Calculated properties

Al5CuPtAg (P4mm) was studied in DFT (LDA), where its computed band gap equals 0.0 eV. Within DFT-HSE06, CuPtRhTi (Pmmm) (at a pressure of 4.5 GPa) is found to have a computed band gap of 0.0 eV. Within CAM-B3LYP, ordered Zr0.5Hf0.5S1.75Se0.25 (Cm) (at a pressure of 2 GPa) is found to have a computed band gap of 3.6 eV. ordered Ba0.5Sr0.25Ca0.25S (Imma) was studied in B1WC, where its computed band gap equals 3.1 eV. Within DFT-HSE06, SnZnTe2 (P63mc) is found to have a computed band gap of 0.6 eV. Within M06-SX, Ca3SeTe2 (P-3m1) is found to have a computed band gap of 2.5 eV. BaSF6 (C2) was studied in DFT-PBEsol, where its computed band gap equals 4.3 eV. Within r²SCAN+D3(BJ), C3S2 (Cmce) is found to have a computed band gap of 2.0 eV.